Compound & Symmetry & Functional & Result \\
\hline
Co1 Mn1 Pt2 & P4/mmm, #123 & r2SCAN & states at Fermi level with spin-orbit coupling 0.40 per eV per atom; cohesive energy with spin-orbit coupling 4.95 eV/atom \\
Au2 In3 Sc3 & P-62m, #189 & r2SCAN & states at Fermi level with spin-orbit coupling 0.50 per eV per atom \\
Ag1 Ir4 La6 & Cmcm, #63 & r2SCAN & states at Fermi level with spin-orbit coupling 0.55 per eV per atom \\
V6MoIr & Amm2 & r2SCAN & states at Fermi level with spin-orbit coupling 0.76 per eV per atom \\
PdPt12Zn3 & P4/mmm & r2SCAN & states at Fermi level with spin-orbit coupling 0.84 per eV per atom \\
Au1 Mg4 Pt3 & P4/mmm, #123 & r2SCAN & states at Fermi level with spin-orbit coupling 0.22 per eV per atom \\
Al1 Mg2 Pt2 & Immm, #71 & r2SCAN & states at Fermi level with spin-orbit coupling 0.30 per eV per atom; cohesive energy with spin-orbit coupling 4.35 eV/atom \\
Np1 Pd2 Rb2 Te4 & C2/m, #12 & r2SCAN+rVV10 & states at Fermi level with spin-orbit coupling 0.43 per eV per atom \\